DFT results

Calculations on IrCu4Al5 in P4/mmm with DFT-PBEsol (remark: without LO-TO splitting) yield a highest-frequency Γ mode without LO–TO splitting of 384 1/cm.

With SevenNet-0 (machine-learned potential), we obtain for CuNiCoTi in Pmmm (remark: without LO-TO splitting) a highest-frequency Γ mode without LO–TO splitting of 245 1/cm.

With rVV10, we obtain for C3H6N2S in P2_1/c (at 0.5 GPa) (remark: without LO-TO splitting) a highest-frequency Γ mode without LO–TO splitting of 3409 1/cm.

With SevenNet-l3i5 (machine-learned potential), we obtain for In2PdCoZr2Mg2 in P-4m2 (remark: doubtful: it relaxed to a cell whose proportions differ from the given one's by over 8%; without LO-TO splitting) a highest-frequency Γ mode without LO–TO splitting of 246 1/cm.

With DFT-r2SCAN, we obtain for ScKTe2 in R-3m (remark: without LO-TO splitting) a highest-frequency Γ mode without LO–TO splitting of 240 1/cm.

Calculations on InNbBr5 in Imma with PET-MAD-S 1.6 (machine-learned potential) (remark: without LO-TO splitting) yield a highest-frequency Γ mode without LO–TO splitting of 236 1/cm.

With SevenNet-l3i5 (machine-learned potential), we obtain for RuTlKF6 in F-43m (remark: without LO-TO splitting) a highest-frequency Γ mode without LO–TO splitting of 533 1/cm.

Calculations on AlAuCu2 in P4/mmm with DFT-PBEsol (remark: without LO-TO splitting) yield a highest-frequency Γ mode without LO–TO splitting of 285 1/cm.